r²SCAN run on cubic BN [F-43m, #216], P hopping between interstitial positions, zinc-blende, 1+ charge state (remark: only the highest hops were relaxed with spin polarisation) finished: energy barrier for migration in at least the [1 1 2] direction = 3.90 eV